r2SCAN+rVV10 run on CoCp2 adsorbed on bare β-Ga2O3(010), non-dissociative adsorption, θ = 0.73 nm⁻² (remark: the surface is metastable, as it has a lower form; at best metastable, as a reacted form is lower in r2SCAN+rVV10) finished: minimum C-Ga distance between adsorbate C and surface Ga = 2.12 angstrom, largest change in Co-C bond length on adsorption = 0.110 angstrom, largest adsorption-induced change in C-C bond length = 0.067 angstrom, largest change in C-H bond length on adsorption = 0.015 angstrom